Computed values

crystal & space group & system & method & result \\
\hline
Co$_{4}$Ni$_{3}$Cu & P2/m, No. 10 & +2% axial strain in the [010] direction & EAM (force field) & energy difference ΔE with respect to the unstrained lattice 2.457 meV per atom; uniaxial stress (tension positive) 3.368 GPa \\
Cu$_{2}$GeSSe$_{2}$ & Cmc2$_{1}$, No. 36 & [100]–[010] shear strain: +2.25% & PET-MAD-S 1.6 (machine-learned potential) & energy difference ΔE with respect to the unstrained lattice 0.892 meV per atom; shear component of the stress tensor 0.626 GPa \\